Calculated properties

formula, symmetry, system, observed, method, remark, result
Ag2Sc2TeSe3, Fmm2, -, -, DFT (PBEsol), -, lowest optical phonon at the zone centre (negative if imaginary) 10.72 cm⁻¹
PdTe2, Pa-3, -, -, DFT-LDA, -, lowest optical phonon at the zone centre (negative if imaginary) 62.18 cm⁻¹
TiYAl2O6, P4/mmm, -, -, SevenNet-l3i5 (machine-learned potential), -, lowest optical phonon at the zone centre (negative if imaginary) -322.8 cm⁻¹
HfSnO4, Cmmm, -0.8% biaxial strain in the (010) plane, -, DFT (PBEsol), -, lowest optical phonon at the zone centre (negative if imaginary) 111.3 cm⁻¹; mean electronic relative permittivity 4.480
Sc5InN6, P4/mmm, -, -, r2SCAN meta-GGA, -, lowest optical phonon at the zone centre (negative if imaginary) 104.0 cm⁻¹
NaLuS2, R-3m, -, -, optB88-vdW, -, lowest optical phonon at the zone centre (negative if imaginary) 121.7 cm⁻¹
Ni2Fe3, Immm, -, -, MEAM (force field), -, lowest optical phonon at the zone centre (negative if imaginary) -48.62 cm⁻¹
Mo3ReS8, Imm2, -, -, GFN1-xTB (tight binding), doubtful: it relaxed to a cell whose proportions differ from the given one's by over 8%, lowest optical phonon at the zone centre (negative if imaginary) 18.19 cm⁻¹
monoclinic NaOH, -, "(001) biaxial strain, ε = +1%", "unstrained NaOH (orthorhombic, Cmcm): refractive index = 1.472 (at 589 nm, greatest principal value)", DFT (PBEsol), -, lowest optical phonon at the zone centre (negative if imaginary) -381.2 cm⁻¹; mean electronic relative permittivity 2.437; long-wavelength refractive index (mean over directions) 1.561
LaSnPt2, P4/mmm, -, -, DFT (PBE), -, lowest optical phonon at the zone centre (negative if imaginary) -37.45 cm⁻¹
Lu2PtCoC2, Pmmm, -, -, MACE-MPA-0 (machine-learned potential), -, lowest optical phonon at the zone centre (negative if imaginary) -31.90 cm⁻¹
rhombohedral LaGaO3, -, "(0001) biaxial strain, ε = +1.2%", -, PET-OMAD-S+D3(BJ) (machine-learned potential), -, lowest optical phonon at the zone centre (negative if imaginary) 67.19 cm⁻¹